crystal; case; theory; remark; result
reaction Ir(EtCp)* + O* → Ir(cyclo[C(CH2CH2)CHCHCHCH])* + OH* on Ir(100); -; r2SCAN+rVV10//rev-vdW-DF2; the same calculation in rev-vdW-DF2 missed its lab check; energy barrier measured from the isolated adsorbed reactants 1.08 eV
reaction Rh(MeCp)(chd)* + O* → Rh(cyclo[C(CH2)CHCHCHCH])(chd)* + OH* on Rh(100); chd: 1,3-cyclohexadiene; r2SCAN+rVV10//rev-vdW-DF2; "the same calculation in rev-vdW-DF2 missed its lab check; an adsorbed state has a lower form, perhaps behind a barrier"; energy barrier measured from the isolated adsorbed reactants 0.78 eV
Ti(CH3)2* + H* -> Ti(CH3)* + CH4* on Si/Ti-terminated C54 TiSi2 (131) (lattice parameters a < b < c); -; r2SCAN+rVV10//rev-vdW-DF2; "the same calculation in rev-vdW-DF2 missed its lab check; the saddle is only one stage's, and another may be higher; DFT didn't follow the whole path"; energy barrier measured from the isolated adsorbed reactants 1.47 eV
the reaction CH3OH* + O* → CH3O* + OH* on Ru(0001) precovered with 5.9 O per nm²; 1.02 nm² cell; rev-vdW-DF2; this method missed its lab check on clean surfaces' barriers; "energy barrier measured from the isolated adsorbed reactants 0.36 eV; reverse activation energy relative to the separately adsorbed products 0.06 eV; transition-state destabilisation relative to the clean surface, both energies referenced to the gas (positive = less stable) 0.29 eV"